HSE06 run on cubic diamond (carbon), Li on a lattice site, charge +1, spin 1, about C3v symmetry (remark: may be spin-contaminated) finished: net spin on all the C atoms = 1.78 electrons, net spin on all the Li atoms = 0.22 electrons
LAK on r2SCAN geometries run on amorphous In-Ga-Zn oxide (In:Ga:Zn = 1:4:1), O atom (bonded to 1 In, 1 Ga and 1 Zn at 1.81 to 2.01 Å), defect-free, quenched sample 3 (remark: such values missed their lab check; a learned potential made the glass) finished: quadrupole coupling C_Q of ¹⁷O = 4.79 MHz
PBEsol run on layered hexagonal (held flat) Zn0.67Mg0.33O with In on 4.17% of the cation sites and compensating vacancies on 2.08% of the cation sites, stress-free, one quasi-random Zn29Mg16In2O48 cell (remark: not checked against measurements) finished: energy relative to the wurtzite phase = 29.3 meV per formula unit
HSE06 run on m-zirconium oxide, vanadium atom occupying a Zr lattice site, charge -2, spin 3/2, about C1 symmetry, nucleus: Zr with 7 O at 2.03 to 2.28 Å, 3.14 Å from the atom with the most spin (remark: not checked against measurements) finished: quadrupole coupling eQVzz/h of ⁹¹Zr = -24.5 MHz, field-gradient asymmetry η = 0.35
r2SCAN with semicore states run on non-crystalline In–Ga–Zn oxide with [In]:[Ga]:[Zn] = 5:1:6, O atom (bonded to 3 In and 1 Zn at 2.00 to 2.34 Å), defect-free, quenched sample 7 (remark: such values missed their lab check; a learned potential made the glass) finished: quadrupole coupling C_Q of ¹⁷O = 3.11 MHz
r²SCAN run on tetragonal (P42/nmc) Hf0.5Zr0.5O2 with Mg on 3.12% of the cation sites and Ta on 6.25% of the cation sites, stress-free, one quasi-random Zr15Hf14Ta2MgO64 cell (remark: not checked against measurements) finished: mean optical permittivity = 4.89
RPBE on rescaled r2SCAN geometries run on additional H atom in a-Ta₅₀C₂₅N₂₅, mean over cells, without zero-point energy (remark: not checked against measurements; the chain of hops may not join up in DFT; a cell of the glass isn't fully settled; the settled glass's own saddles weren't calculated, which makes the barrier unsure; for H in metallic glasses such barriers are mostly above the measured ones; a learned potential made the glass) finished: activation energy of permeation (per atom, from H2 gas) = 1.12 eV, activation energy of diffusion = 1.41 eV
r²SCAN run on non-crystalline In–Ga–Zn oxide with [In]:[Ga]:[Zn] = 3:1:2, O atom (bonded to 3 In and 1 Zn; 3.69 Å from the defect) at an O vacancy (charge +2; the missing O was bonded to 2 In and 1 Zn; nearest metals Zn at 2.2 Å, In at 2.3 Å, In at 2.4 Å, Zn at 2.7 Å and In at 3.0 Å) (remark: such values missed their lab check; a learned potential made the glass; includes a lasting rearrangement of the glass) finished: quadrupole coupling C_Q of ¹⁷O = -1.56 MHz, field-gradient asymmetry η = 0.26
PBEsol run on C-for-O substitution in the TiN(001)/a-ZrO₂/TiN(001) stack (excess O: 5.2 nm⁻²), 1.0 Å from the electrode's outer plane at interface 1, at a site bonded to 1 Ti + 2 Zr, 8.6×10¹³ per cm² (remark: one site in one model; the defect moves or rebonds away from this site; includes another atom's leaving its site; includes a wider rearrangement of the stack; not checked against measurements) finished: formation energy at the electrode's Fermi level (against graphite and O2 molecules) = 5.92 eV
r2SCAN+rVV10 run on a free-standing (110) film of 8 cation layers cut from monoclinic (P21/c) Hf0.5Zr0.5O2, Hf and Zr in alternate planes, with 1 HCl taken up on each face per 38 Å² cell (remark: the same calculation in HSE06 missed its lab check; sensitive to the arrangement of H; the k-mesh can miss a band edge) finished: ionisation energy (from the bulk band edge, face with the higher vacuum level) = 8.21 eV, ionisation energy (from the bulk band edge, face with the lower vacuum level) = 8.09 eV
ωB97M-V//r2SCAN+rVV10 run on periodic bulk crystal of InF₃ in R-3c, etch reaction InF3(s) + 3 Hdmae(g) → In(dmae)3(g) + 3 HF(g) (dmae = 2-dimethylaminoethoxide) (remark: only r2SCAN+rVV10 has a lab check's verdict) finished: overall reaction energy per atom removed = 2.57 eV
r2SCAN+rVV10 run on a-Si₃N₄ with 4.3 F/nm² and 4.3 NH/nm², N atom (bonded to 3 H, and to Si of the surface; donating an H bond to N) of intact adsorbed NH3, coverage 0.86 per nm² (remark: one small patch, and a learned potential made the glass; the surface is metastable, as it has a lower form) finished: shortest bond length N-H = 1.01 Å, longest bond length N-H = 1.02 Å, bond length N-Si (to the surface) = 2.01 Å, hydrogen-bond length from H to its acceptor (donated to N) = 2.07 Å, height above the adsorbate-free surface's top heavy atom = 0.1 Å